First-principles data

| Formula | Case | Method | Remark | Bader charge of the Ca atom (in the fifth atomic layer) [e] |
|---|---|---|---|---|
| bare AlN (11-20) surface | neutral Ca atom on Al's site, in-plane supercell area of 1.07 nm² | r²SCAN+rVV10 | charges from the smooth valence density | 1.41 |